Computed values

With TM, we obtain for a 2D sheet of CoSeS in P3m1 (3 layers) (remark: doubtful) a WF of 5.39 eV.
Calculations on the (010) surface of NiCu2Sn4 in C2/m (10.3 Å film) with vdW-DF2 yield a WF of 4.34 eV.